the aqueous cleavage of the Si-O bond of Si(OH)3-OSi(NH2)3 (a cluster model of silicon oxynitride) by HF (3 further explicit waters, etchant at 1 mol/L, associative path) was studied in LC-ωPBE-D3(BJ)/SMD//B3LYP-D4 (remark: this method missed its lab check; the change with temperature is unreliable), where its log10 of the Eyring rate per bond in s⁻¹ (80 °C, 1 mol/L of etchant) equals 5.4.

Si–O bond cleavage in the silicon oxynitride cluster model Si(OH)₃-OSi(NH₂)₃ by H₃PO₄ in aqueous solution (explicit solvation by 3 further H2O, 1 mol dm⁻³ etchant, by an associative mechanism) was studied in LC-ωPBE-D3(BJ)/SMD//B3LYP-D4 (remark: this method missed its lab check; the change with temperature is unreliable), where its log10 of the Eyring rate per bond in s⁻¹ (80 °C, 1 mol/L of etchant) equals 3.5 and its log10 of the Eyring rate per bond in s⁻¹ (160 °C, 1 mol/L of etchant) equals 4.8.

Within PBE0-D3(BJ)/SMD//B3LYP-D4, the aqueous oxidation of the Si-Sb bond of SiF3-SbH2 (a cluster model of antimony-doped silicon) by peracetic acid (microsolvated by 3 additional H2O, c(etchant) = 1 mol/L, oxidation in multiple steps) (remark: this method missed its lab check; the change with temperature is unreliable) is found to have a log10 of the Eyring rate per bond in s⁻¹ (80 °C, 1 mol/L of etchant) of 5.0.

Within r2SCAN-D4/SMD//B3LYP-D4, the aqueous oxidation of the Ge-Ge bond of Ge(GeH3)2(OH)-GeH3 (a cluster model of germanium) by peracetic acid (3 further explicit waters, etchant at 1 mol/L, one-step oxidation) (remark: this method missed its lab check; the change with temperature is unreliable; another saddle is lower in this method; ωB97M-V's barriers for Ge and SiGe are far above those from measured etch rates) is found to have a log10 of the Eyring rate per bond in s⁻¹ (80 °C, 1 mol/L of etchant) of -0.5.

Within LC-ωPBE-D3(BJ)/SMD//B3LYP-D4, H₃PO₄-mediated Si–N bond cleavage in the Si(OH)₃-NHSiH₃ cluster model of SiN_x in water (microsolvated with 1 extra H2O, 1 mol·L⁻¹ etchant, associative (via adduct)) (remark: this method missed its lab check; the change with temperature is unreliable; ωB97M-V's Si-N barriers are far below those from measured etch rates) is found to have a log10 of the Eyring rate per bond in s⁻¹ (80 °C, 1 mol/L of etchant) of 6.1 and a log10 of the Eyring rate per bond in s⁻¹ (160 °C, 1 mol/L of etchant) of 5.4.

Within PBE0-D3(BJ)/SMD//B3LYP-D4, the water-induced splitting of the Si–N linkage of Si(OH)₃-NHSiH₃ (a molecular model of silicon nitride) in aqueous media (etchant at 1 mol/L, no additional explicit waters, direct adduct-free path) (remark: this method missed its lab check; the change with temperature is unreliable; ωB97M-V's Si-N barriers are far below those from measured etch rates) is found to have a log10 of the Eyring rate per bond in s⁻¹ (80 °C, in pure water) of -6.9 and a log10 of the Eyring rate per bond in s⁻¹ (160 °C, in pure water) of -4.0.

the aqueous cleavage of the Si-N bond of Si(NH2)3-NH2 (a cluster model of silicon nitride) by OH⁻ (no further explicit waters, etchant at 1 mol/L, associative path) was studied in DLPNO-CCSD(T)/CBS//B3LYP-D4 plus ωB97M-V/SMD solvation (remark: this method missed its lab check; the change with temperature is unreliable; with so few waters the barrier may be far off; ωB97M-V's Si-N barriers are far below those from measured etch rates), where its log10 of the Eyring rate per bond in s⁻¹ (80 °C, 1 mol/L of etchant) equals 0.7.

HF-induced splitting of GaF₂(H₂O)-OGa(OH)₂(H₂O) (Ga₂O₃ model cluster) at its Ga–O bond under aqueous conditions (plus 3 explicit H2O, etchant conc. 1 M, route beginning with attachment of the incoming group to the metal) was studied in ωB97M-V/C-PCM//B3LYP-D4 (remark: this method missed its lab check; the change with temperature is unreliable; the metal has fewer neighbors than in many solids, so may react far more easily than its film; the metal may hold too few waters; ωB97M-V's barriers on metals are below measured ones; forms with a further bridge, which can be much lower, were left out), where its log10 of the Eyring rate per bond in s⁻¹ (80 °C, 1 mol/L of etchant) equals 6.5.